| crystal | case | functional | remark | result |
|---|---|---|---|---|
| Cu_Si in TiSi(210) (Si/Ti-terminated, site depth 3.4 Å) | b < c < a setting | BEEF-vdW on rescaled rev-vdW-DF2 geometries | the same calculation in rev-vdW-DF2 missed its lab check on pure metals | substitution energy (Cu taken from solid Cu, Si returned to solid Si) 1.46 eV; segregation energy (from the like site 5.0 Å deep, negative if this site is favored) 0.05 eV |
| S in place of one Mo atom 5.2 Å below the Mo(111) surface | - | RPBE on rescaled rev-vdW-DF2 geometries | the same calculation in rev-vdW-DF2 missed its lab check on pure metals | substitution energy (S taken from gaseous H2S minus H2, Mo returned to solid Mo) 1.97 eV |
| Pt_Ti in TiSi$_2$(131) (C54 phase, Si/Ti termination, site depth 2.8 Å) | axes chosen so that a < b < c | RPBE on rescaled rev-vdW-DF2 geometries | the same calculation in rev-vdW-DF2 missed its lab check on pure metals | substitution energy (Pt taken from solid Pt, Ti returned to solid Ti) 1.03 eV; segregation energy (from the like site 4.6 Å deep, negative if this site is favored) 0.24 eV |
| Ir_Nb defect 3.3 Å beneath the Si-terminated (10$\bar{1}$2) surface of NbSi$_2$ | - | rev-vdW-DF2 | this method missed its lab check on pure metals | substitution energy (Ir taken from solid Ir, Nb returned to solid Nb) 0.71 eV; segregation energy (from the like site 4.1 Å deep, negative if this site is favored) -0.32 eV |
| Ag in place of one Ru atom 4.4 Å below the Ru(10-11) surface | - | r2SCAN+rVV10 on rescaled rev-vdW-DF2 geometries | the same calculation in rev-vdW-DF2 missed its lab check on pure metals | substitution energy (Ag taken from solid Ag, Ru returned to solid Ru) 1.85 eV |